Relaxed structures from a DFT study of these cases:
- Hf(NO3)4 adsorbed on a full inhibitor layer of aniline (bound by aniline + OH* → C6H6N* + H2O; 4.2 per nm²) on amorphous HfO2 with 6.7 OH per nm²
- the reaction [C6H6N]* + Hf(NO3)4 → NO3* + [C6H6N]Hf(NO3)3 at a full inhibitor layer of aniline (bound by aniline + OH* → C6H6N* + H2O; 4.2 per nm²) on amorphous HfO2 with 6.7 OH per nm²
- the reaction O-H* + Hf(NO3)4 → O-Hf(NO3)3* + HNO3 at a full inhibitor layer of aniline (bound by aniline + OH* → C6H6N* + H2O; 4.2 per nm²) on amorphous HfO2 with 6.7 OH per nm²
- the reaction Hf(NO3)4 → Hf(NO3)3* + NO3* at a full inhibitor layer of aniline (bound by aniline + OH* → C6H6N* + H2O; 4.2 per nm²) on amorphous HfO2 with 6.7 OH per nm²
- Hf(NO3)4 adsorbed on a full inhibitor layer of aniline (bound by aniline + OH* → C6H6N* + H2O; 4.2 per nm²), less one molecule per cell, on amorphous HfO2 with 6.7 OH per nm²
- the reaction Hf(NO3)4 → Hf(NO3)3* + NO3* at a full inhibitor layer of aniline (bound by aniline + OH* → C6H6N* + H2O; 4.2 per nm²), less one molecule per cell, on amorphous HfO2 with 6.7 OH per nm²
- the reaction O-H* + Hf(NO3)4 → O-Hf(NO3)3* + HNO3 at a full inhibitor layer of aniline (bound by aniline + OH* → C6H6N* + H2O; 4.2 per nm²), less one molecule per cell, on amorphous HfO2 with 6.7 OH per nm²
- the reaction [C6H6N]* + Hf(NO3)4 → NO3* + [C6H6N]Hf(NO3)3 at a full inhibitor layer of aniline (bound by aniline + OH* → C6H6N* + H2O; 4.2 per nm²), less one molecule per cell, on amorphous HfO2 with 6.7 OH per nm²

They can include metastable forms and reference structures, such as a clean host or a free molecule. Learned potentials proposed many of the starting structures, and made any amorphous part.

A slab (C24H34Hf28N4O59), relaxed in r2SCAN+rVV10 with the first 49 atoms held:
149
Lattice="11.0452 0 0 -0.3012 10.8186 0 0 0 30" pbc="T T F"
H 3.936 6.808 6
O 4.147 7.473 6.655
H 0.503 1.544 7.021
H 2.618 3.776 7.005
O 1.034 0.885 7.479
O 1.971 3.436 7.627
H 6.892 8.544 7.691
O 1.544 9.102 7.87
O 9.528 8.735 8.066
Hf 3.057 7.979 8.209
H 4.377 10.627 8.22
O 2.018 6.307 8.3
O 4.565 9.685 8.312
O 6.901 8.257 8.61
Hf -0.088 9.996 8.559
O 10.165 4.413 8.75
Hf 2.333 1.742 8.914
O 4.261 1.958 8.916
Hf 1.026 4.792 8.981
H 6.879 6.044 8.958
O 9.872 0.572 9.287
O 6.962 5.309 9.578
O 7.571 2.533 9.751
Hf 8.725 8.243 9.782
O 1.72 0.124 9.932
Hf 5.617 9.168 10.042
O 1.548 3.061 10.13
Hf 8.717 4.309 10.109
O 3.958 7.954 10.117
Hf 5.618 2.347 10.356
O 9.403 6.454 10.389
O 10.53 9.066 10.431
O 5.564 0.263 10.567
Hf 8.797 1.012 10.78
O 7.66 9.826 10.836
O 0.983 5.385 10.872
O 5.046 4.194 10.951
O 6.887 7.56 10.973
O 9.74 2.813 11.216
Hf 6.206 5.764 11.69
O 1.466 8.172 11.661
Hf 0.733 10.249 11.7
Hf -0.152 6.857 11.828
Hf 0.517 3.438 11.92
O 7.726 4.499 11.956
O 4.279 2.079 12.061
O 6.846 1.814 12.203
Hf 3.387 7.977 12.179
O 5.192 9.052 12.168
O 9.967 0.186 12.262
O 1.001 1.494 12.352
O 4.179 6.126 12.354
Hf 5.155 0.296 12.647
O 10.283 5.037 12.592
O 2.79 10.193 12.555
Hf 4.045 3.952 12.819
O 9.398 8.11 12.802
Hf 7.373 8.689 12.761
O 2.07 4.027 13.144
O 6.75 6.886 13.478
O 6.701 10.459 13.512
Hf 7.482 3.154 13.567
O 5.809 4.337 13.616
O 0.438 9.911 13.729
O 0.386 6.869 13.905
Hf 10.778 1.07 13.987
O -0.049 3.155 14.209
O 2.989 8.112 14.24
O 8.853 1.756 14.299
O 4.462 0.041 14.565
Hf 10.245 5.149 14.577
O 3.873 2.811 14.788
O 8.294 4.706 14.82
Hf 10.142 8.617 14.753
Hf 2.232 10.092 14.773
O 7.92 8.744 14.895
O 6.497 1.909 14.956
H 5.719 4.951 14.986
O 1.58 1.225 15.077
Hf 1.875 3.356 15.099
Hf 7.896 0.159 15.174
O 3.185 5.207 15.173
Hf 7.482 6.658 15.389
Hf 1.9 6.827 15.364
O 9.614 10.538 15.374
O 9.497 6.828 15.601
O 0.756 5.036 15.829
Hf 4.85 1.505 15.92
O 5.829 5.392 15.909
O 0.949 8.621 15.864
H 7.62 3.464 16.621
O 6.526 0.163 16.723
N 3.123 10.679 16.852
Hf 4.151 4.904 16.964
H 3.87 10.007 17.045
O 2.621 3.418 17.114
O 3.055 6.757 17.123
H 0.92 0.721 17.26
N 6.939 7.35 17.318
H 9.458 8.211 17.503
H 6.297 10.414 17.512
N 5.208 2.925 17.661
C 7.627 3.341 17.694
H 6.034 7.037 17.656
H 2.217 3.006 17.888
H 9.712 3.789 17.865
H 2.952 7.226 17.961
C 2.848 0.248 18.08
C 1.54 0.748 18.148
C 7.407 8.35 18.139
C 8.752 8.761 18.115
H 4.51 2.657 18.358
C 6.436 3.037 18.361
C 8.805 3.53 18.404
C 9.204 9.786 18.93
H 10.251 10.059 18.887
N 4.464 5.408 18.983
C 6.552 9.014 19.047
H 5.521 8.68 19.127
H 4.313 10.651 19.238
C 3.605 0.232 19.263
C 1.044 1.275 19.337
H 5.352 5.02 19.303
H 1.909 6.123 19.335
H 0.028 1.656 19.357
C 6.47 2.905 19.756
C 8.828 3.419 19.791
C 8.346 10.444 19.806
C 3.975 6.277 19.947
C 7.019 10.033 19.869
C 2.61 6.624 19.996
H 5.553 2.666 20.287
H 9.744 3.59 20.342
H 9.005 0.433 20.432
C 3.095 0.737 20.451
C 1.816 1.285 20.494
C 7.653 3.098 20.459
H 6.334 10.513 20.561
H 5.877 6.588 20.901
C 4.823 6.85 20.911
C 2.14 7.554 20.917
H 1.086 7.81 20.918
H 3.705 0.705 21.346
H 1.423 1.692 21.417
H 7.65 3.005 21.54
C 4.341 7.761 21.837
C 3 8.136 21.838
H 5.026 8.194 22.558
H 2.63 8.859 22.554

A slab (C24H34Hf28N4O59), relaxed in r2SCAN+rVV10 with the first 49 atoms held:
149
Lattice="11.0452 0 0 -0.3012 10.8186 0 0 0 30" pbc="T T F"
H 3.936 6.808 6
O 4.147 7.473 6.655
H 0.503 1.544 7.021
H 2.618 3.776 7.005
O 1.034 0.885 7.479
O 1.971 3.436 7.627
H 6.892 8.544 7.691
O 1.544 9.102 7.87
O 9.528 8.735 8.066
Hf 3.057 7.979 8.209
H 4.377 10.627 8.22
O 2.018 6.307 8.3
O 4.565 9.685 8.312
O 6.901 8.257 8.61
Hf -0.088 9.996 8.559
O 10.165 4.413 8.75
Hf 2.333 1.742 8.914
O 4.261 1.958 8.916
Hf 1.026 4.792 8.981
H 6.879 6.044 8.958
O 9.872 0.572 9.287
O 6.962 5.309 9.578
O 7.571 2.533 9.751
Hf 8.725 8.243 9.782
O 1.72 0.124 9.932
Hf 5.617 9.168 10.042
O 1.548 3.061 10.13
Hf 8.717 4.309 10.109
O 3.958 7.954 10.117
Hf 5.618 2.347 10.356
O 9.403 6.454 10.389
O 10.53 9.066 10.431
O 5.564 0.263 10.567
Hf 8.797 1.012 10.78
O 7.66 9.826 10.836
O 0.983 5.385 10.872
O 5.046 4.194 10.951
O 6.887 7.56 10.973
O 9.74 2.813 11.216
Hf 6.206 5.764 11.69
O 1.466 8.172 11.661
Hf 0.733 10.249 11.7
Hf -0.152 6.857 11.828
Hf 0.517 3.438 11.92
O 7.726 4.499 11.956
O 4.279 2.079 12.061
O 6.846 1.814 12.203
Hf 3.387 7.977 12.179
O 5.192 9.052 12.168
O 9.966 0.187 12.262
O 1 1.493 12.352
O 4.178 6.126 12.353
Hf 5.153 0.296 12.647
O 10.283 5.037 12.591
O 2.79 10.194 12.555
Hf 4.044 3.952 12.819
O 9.397 8.11 12.802
Hf 7.372 8.69 12.762
O 2.07 4.028 13.144
O 6.749 6.887 13.478
O 6.701 10.459 13.512
Hf 7.481 3.155 13.567
O 5.809 4.337 13.614
O 0.438 9.911 13.729
O 0.385 6.87 13.906
Hf 10.778 1.071 13.987
O -0.049 3.155 14.208
O 2.988 8.11 14.241
O 8.853 1.755 14.299
O 4.461 0.04 14.566
Hf 10.244 5.15 14.576
O 3.872 2.809 14.786
O 8.293 4.706 14.82
Hf 10.141 8.617 14.751
Hf 2.23 10.091 14.774
O 7.919 8.745 14.895
O 6.496 1.909 14.956
H 5.714 4.953 14.989
O 1.58 1.225 15.077
Hf 1.875 3.357 15.099
Hf 7.896 0.16 15.174
O 3.184 5.206 15.177
Hf 7.481 6.659 15.389
Hf 1.899 6.826 15.366
O 9.614 10.538 15.374
O 9.495 6.828 15.599
O 0.754 5.037 15.827
Hf 4.85 1.504 15.919
O 5.825 5.393 15.911
O 0.949 8.623 15.863
H 7.608 3.492 16.627
O 6.526 0.164 16.725
N 3.123 10.677 16.854
Hf 4.149 4.903 16.969
H 3.869 10.003 17.044
O 2.614 3.424 17.117
O 3.048 6.755 17.128
H 0.929 0.739 17.256
N 6.94 7.349 17.317
H 9.461 8.203 17.501
H 6.294 10.415 17.513
N 5.201 2.924 17.661
C 7.617 3.356 17.698
H 6.034 7.038 17.653
H 2.225 2.98 17.881
H 9.698 3.823 17.873
H 2.944 7.222 17.968
C 2.848 0.24 18.083
C 1.544 0.753 18.148
C 7.411 8.346 18.139
C 8.757 8.753 18.115
H 4.505 2.65 18.357
C 6.429 3.035 18.362
C 8.793 3.548 18.409
C 9.214 9.775 18.933
H 10.262 10.043 18.89
N 4.474 5.409 18.983
H 5.528 8.675 19.133
C 6.559 9.008 19.052
H 4.3 10.61 19.248
C 3.596 0.203 19.27
C 1.047 1.276 19.338
H 5.364 5.024 19.298
H 1.917 6.103 19.341
H 0.035 1.669 19.355
C 6.464 2.886 19.755
C 8.818 3.42 19.794
C 8.358 10.432 19.812
C 7.03 10.025 19.875
C 3.979 6.265 19.957
C 2.612 6.601 20.01
H 5.55 2.633 20.284
H 9.733 3.593 20.348
H 9.02 0.417 20.44
C 3.085 0.706 20.458
C 1.813 1.267 20.499
C 7.646 3.08 20.46
H 6.347 10.507 20.568
H 5.878 6.574 20.92
C 4.822 6.828 20.932
C 2.133 7.51 20.945
H 1.078 7.758 20.95
H 3.69 0.658 21.357
H 1.419 1.673 21.423
H 7.645 2.971 21.539
C 4.331 7.715 21.876
C 2.987 8.08 21.881
H 5.01 8.135 22.61
H 2.609 8.784 22.611

A slab (C24H34Hf29N8O71), relaxed in r2SCAN+rVV10 with the first 49 atoms held:
166
Lattice="11.0452 0 0 -0.3012 10.8186 0 0 0 32.5" pbc="T T F"
H 3.936 6.808 6
O 4.147 7.473 6.655
H 0.503 1.544 7.021
H 2.618 3.776 7.005
O 1.034 0.885 7.479
O 1.971 3.436 7.627
H 6.892 8.544 7.691
O 1.544 9.102 7.869
O 9.528 8.735 8.066
Hf 3.057 7.979 8.209
H 4.377 10.627 8.22
O 2.018 6.307 8.3
O 4.565 9.685 8.312
O 6.901 8.257 8.61
Hf -0.088 9.996 8.559
O 10.165 4.413 8.75
Hf 2.333 1.742 8.914
O 4.261 1.958 8.916
Hf 1.026 4.792 8.981
H 6.879 6.044 8.958
O 9.872 0.572 9.287
O 6.962 5.309 9.578
O 7.571 2.533 9.751
Hf 8.725 8.243 9.782
O 1.72 0.124 9.932
Hf 5.617 9.168 10.042
O 1.548 3.061 10.13
Hf 8.717 4.309 10.109
O 3.958 7.954 10.117
Hf 5.618 2.347 10.356
O 9.403 6.454 10.389
O 10.53 9.066 10.431
O 5.564 0.263 10.567
Hf 8.797 1.012 10.78
O 7.66 9.826 10.836
O 0.983 5.385 10.872
O 5.046 4.194 10.951
O 6.887 7.56 10.973
O 9.74 2.813 11.216
Hf 6.206 5.764 11.69
O 1.466 8.172 11.661
Hf 0.733 10.249 11.7
Hf -0.152 6.857 11.828
Hf 0.517 3.438 11.92
O 7.726 4.499 11.956
O 4.279 2.079 12.061
O 6.846 1.814 12.203
Hf 3.387 7.977 12.179
O 5.192 9.052 12.168
O 9.977 0.186 12.256
O 1.008 1.505 12.371
O 4.172 6.126 12.356
O 10.292 5.038 12.604
O 2.778 10.179 12.555
Hf 5.175 0.307 12.651
Hf 7.379 8.707 12.75
Hf 4.036 3.941 12.805
O 9.405 8.095 12.783
O 2.062 4.086 13.185
O 6.728 6.908 13.482
O 6.699 10.466 13.509
Hf 7.443 3.165 13.582
O 5.78 4.355 13.621
O 0.424 9.904 13.731
O 0.389 6.87 13.929
Hf 10.767 1.071 13.998
O -0.055 3.155 14.234
O 2.986 8.083 14.244
O 8.831 1.757 14.258
O 4.43 0.061 14.54
Hf 10.242 5.157 14.59
O 3.835 2.795 14.723
Hf 10.13 8.611 14.738
O 8.276 4.739 14.788
O 7.959 8.771 14.827
Hf 2.224 10.085 14.758
O 6.429 1.882 14.919
O 1.561 1.207 15.106
Hf 1.871 3.339 15.121
H 5.606 5.003 15.136
Hf 7.89 0.177 15.178
O 3.204 5.168 15.407
Hf 7.44 6.69 15.367
Hf 1.906 6.838 15.401
O 9.611 10.542 15.387
O 9.457 6.838 15.61
O 0.762 5.041 15.846
Hf 4.773 1.514 15.904
O 0.952 8.593 15.881
O 5.774 5.442 16.024
H 7.378 3.844 16.48
O 6.437 0.043 16.64
H 9.65 2.931 16.64
H 4 10.001 16.834
N 3.164 10.589 16.793
O 2.695 3.233 17.108
N 6.787 7.694 17.113
C 7.6 3.1 17.221
Hf 4.082 4.898 17.166
O 3.197 6.928 17.155
H 5.776 7.687 17.218
C 8.875 2.57 17.309
H 6.291 10.418 17.485
H 0.56 10.756 17.451
N 5.218 2.951 17.693
H 9.42 7.81 17.669
H 3.144 7.644 17.798
H 2.137 3.052 17.883
C 6.57 2.634 18.033
C 2.609 10.636 18.096
C 9.166 1.589 18.249
C 7.374 8.228 18.233
H 10.158 1.166 18.3
C 1.229 10.735 18.304
H 4.627 2.579 18.44
C 8.771 8.216 18.436
O 7.468 5.428 18.768
O 5.296 5.677 19.029
C 6.893 1.734 19.054
H 2.858 6.129 19.146
H 0.763 6.626 19.079
H 4.521 10.532 19.067
C 8.18 1.22 19.154
H 5.506 8.726 19.167
C 3.448 10.585 19.217
N 2.948 5.121 19.285
C 6.583 8.724 19.287
C 0.556 5.608 19.403
C 1.606 4.693 19.501
N 6.527 5.523 19.479
C 0.728 10.753 19.6
H 6.124 1.376 19.726
C 9.308 8.571 19.661
H 10.702 10.797 19.749
C 10.322 5.254 19.792
H 9.534 5.991 19.754
H 10.379 8.486 19.805
H 8.401 0.497 19.928
C 1.334 3.387 19.92
H 2.144 2.673 20.044
C 0.044 3.046 20.313
C 10.062 3.974 20.263
C 7.136 9.091 20.506
C 2.939 10.606 20.508
O 4.681 3.17 20.597
H 9.064 3.706 20.588
H 10.903 2.05 20.691
O 6.542 5.442 20.744
C 8.505 8.997 20.717
C 1.566 10.686 20.706
O 4.479 7.486 20.984
Hf 4.292 5.278 21.097
H 6.487 9.454 21.296
H 3.615 10.556 21.352
N 5.236 2.871 21.741
H 8.938 9.251 21.677
H 1.156 10.698 21.709
O 2.382 6.251 21.801
O 5.585 1.766 22.02
O 2.796 4.221 22.312
N 4.702 7.622 22.25
N 1.951 5.198 22.399
O 5.355 3.882 22.502
O 4.781 8.68 22.792
O 4.834 6.497 22.857
O 0.911 5.123 22.964

A slab (C18H28Hf28N4O62), relaxed in r2SCAN+rVV10 with the first 49 atoms held:
140
Lattice="11.0452 0 0 -0.3012 10.8186 0 0 0 32.5" pbc="T T F"
H 3.936 6.808 6
O 4.147 7.473 6.655
H 0.503 1.544 7.021
H 2.618 3.776 7.005
O 1.034 0.885 7.479
O 1.971 3.436 7.627
H 6.892 8.544 7.691
O 1.544 9.102 7.869
O 9.528 8.735 8.066
Hf 3.057 7.979 8.209
H 4.377 10.627 8.22
O 2.018 6.307 8.3
O 4.565 9.685 8.312
O 6.901 8.257 8.61
Hf -0.088 9.996 8.559
O 10.165 4.413 8.75
Hf 2.333 1.742 8.914
O 4.261 1.958 8.916
Hf 1.026 4.792 8.981
H 6.879 6.044 8.958
O 9.872 0.572 9.287
O 6.962 5.309 9.578
O 7.571 2.533 9.751
Hf 8.725 8.243 9.782
O 1.72 0.124 9.932
Hf 5.617 9.168 10.042
O 1.548 3.061 10.13
Hf 8.717 4.309 10.109
O 3.958 7.954 10.117
Hf 5.618 2.347 10.356
O 9.403 6.454 10.389
O 10.53 9.066 10.431
O 5.564 0.263 10.567
Hf 8.797 1.012 10.78
O 7.66 9.826 10.836
O 0.983 5.385 10.872
O 5.046 4.194 10.951
O 6.887 7.56 10.973
O 9.74 2.813 11.216
Hf 6.206 5.764 11.69
O 1.466 8.172 11.661
Hf 0.733 10.249 11.7
Hf -0.152 6.857 11.828
Hf 0.517 3.438 11.92
O 7.726 4.499 11.956
O 4.279 2.079 12.061
O 6.846 1.814 12.203
Hf 3.387 7.977 12.179
O 5.192 9.052 12.168
O 9.963 0.183 12.263
O 1.001 1.493 12.351
O 4.176 6.129 12.353
O 10.282 5.04 12.593
O 2.788 10.187 12.561
Hf 5.158 0.3 12.651
Hf 4.046 3.95 12.81
O 9.401 8.105 12.795
Hf 7.374 8.697 12.758
O 2.07 4.057 13.149
O 6.744 6.896 13.477
O 6.695 10.463 13.517
Hf 7.465 3.16 13.575
O 5.802 4.351 13.611
O 0.434 9.904 13.73
O 0.386 6.867 13.917
Hf 10.765 1.065 13.984
O -0.057 3.149 14.19
O 8.841 1.754 14.306
O 2.984 8.099 14.255
O 4.453 0.052 14.566
Hf 10.236 5.144 14.577
Hf 10.132 8.616 14.747
O 3.863 2.814 14.752
O 8.286 4.702 14.823
Hf 2.231 10.088 14.771
O 6.475 1.915 14.949
O 7.934 8.756 14.87
H 5.664 4.988 15.044
O 1.571 1.218 15.066
Hf 1.867 3.334 15.079
Hf 7.888 0.163 15.183
O 3.208 5.221 15.248
Hf 7.467 6.664 15.38
Hf 1.879 6.828 15.38
O 9.612 10.542 15.378
O 9.483 6.827 15.598
O 0.756 5.016 15.816
Hf 4.829 1.523 15.92
O 0.945 8.614 15.876
O 5.793 5.417 15.955
H 7.598 3.482 16.623
O 6.505 0.193 16.726
N 3.11 10.682 16.848
Hf 4.093 4.898 17.02
O 2.639 3.323 17.06
H 3.869 10.029 17.057
H 0.862 0.59 17.244
O 2.935 6.709 17.245
N 6.891 7.498 17.221
H 5.973 7.209 17.523
H 9.418 8.328 17.465
H 6.27 10.45 17.519
N 5.184 2.965 17.668
C 7.607 3.367 17.696
H 2.188 3.018 17.858
H 9.698 3.798 17.862
C 2.824 0.28 18.063
C 1.491 0.707 18.118
H 2.732 7.191 18.05
C 7.365 8.437 18.099
C 8.71 8.848 18.099
H 4.501 2.639 18.354
C 6.418 3.079 18.368
C 8.788 3.549 18.402
O 5.166 5.861 18.759
H 10.209 10.093 18.948
C 9.161 9.827 18.968
H 5.482 8.697 19.118
C 6.511 9.043 19.051
H 4.629 0.049 19.216
C 3.595 0.384 19.233
O 3.406 4.72 19.202
C 0.984 1.297 19.272
H 10.997 1.633 19.28
N 4.366 5.428 19.673
C 6.45 2.952 19.761
C 8.811 3.445 19.789
C 6.976 10.024 19.919
C 8.302 10.44 19.875
H 5.531 2.731 20.296
H 9.729 3.612 20.339
C 3.073 0.948 20.39
C 1.77 1.434 20.412
H 8.961 0.395 20.543
C 7.634 3.136 20.461
H 6.295 10.465 20.64
O 4.51 5.666 20.835
H 3.695 1.021 21.275
H 1.37 1.895 21.305
H 7.631 3.053 21.542
